Calculated properties

PBE+D3(BJ) gives a two-dimensional crystal of gallium telluride (in-plane uniaxial ε = +3%, ⊥ shortest lattice translation, other dimensions kept constant) an E_vac − E_CBM of 3.9 eV. PBE predicts that a two-dimensional crystal of HfZrS₄ has an E_vac − E_CBM of 5.2 eV. HSE06 gives a sheet of SnSeTe (remark: doubtful: this k-mesh is coarse for a metal) an E_vac − E_CBM of 5.5 eV. HSE06@PBE gives a sheet of NbWReS6 (remark: doubtful: the step to a band edge, which was taken from another method's bands, may not hold here) an E_vac − E_CBM of 4.1 eV. HSE06@PBE predicts that a two-dimensional crystal of PbBi₂Te₄ has an E_vac − E_CBM of 4.1 eV. PBE+D4+SOC predicts that a two-dimensional crystal of MgCdCl₄ has an E_vac − E_CBM of 3.5 eV. HSE06 gives a two-dimensional crystal of Zr₃SnS₈ an E_vac − E_CBM of 6.3 eV. r²SCAN gives a two-dimensional crystal of SnGe₅Te₃Se₃ (remark: doubtful) an E_vac − E_CBM of 3.4 eV. revTPSS predicts that a two-dimensional crystal of WMoSe₄ has an E_vac − E_CBM of 3.7 eV. PBE predicts that a two-dimensional crystal of indium monosulfide (using the InSe cell parameters) has an E_vac − E_CBM of 5.1 eV. PBE predicts that a two-dimensional crystal of chromium silicon telluride (+1% equibiaxial in-plane strain) has an E_vac − E_CBM of 4.5 eV. PBE gives a sheet of ZnHgBr4 (+3.6% biaxial strain in its plane) an E_vac − E_CBM of 5.1 eV. LDA predicts that a sheet of FeGaO2Br2 (on the lattice of FeGaO2Cl2) (remark: doubtful) has an E_vac − E_CBM of 6.0 eV. SCAN gives a sheet of SnGeSb4Te8 (+2% biaxial strain in its plane) an E_vac − E_CBM of 4.5 eV. PBE gives a two-dimensional crystal of copper(II) chloride (+1% equibiaxial in-plane strain) an E_vac − E_CBM of 6.4 eV. PBE predicts that a two-dimensional crystal of Mo₂SeS₃ (uniaxial strain of +0.8% parallel to the shortest primitive vector) has an E_vac − E_CBM of 3.9 eV.